First-principles data

Task: estimate the ωB97X result for beta-RbCrCl3.
Answer: calculated energy gap 8.38 eV